DFT results

1. CaPbGe (space group Cmcm): r2SCAN formation enthalpy -0.4 eV atom⁻¹
2. Sc2B3C (space group Cmcm): r2SCAN formation enthalpy -0.7 eV atom⁻¹